Simulation summary

According to B1WC, BaMgYTaO₆ (space group #216) has a computed band gap E_g of 4.4 eV.

According to HSEsol, Ca2ScBiO6 (space group Fm-3m) has a computed band gap E_g of 4.3 eV.